Within r2SCAN, PbGe₅Se₆ [P6̄2m] (remark: doubtful: the cell and its end members may not have kept one structure) is found to have an energy of mixing from PbSe and GeSe in the P63/mmc structure of 13.57 meV/atom.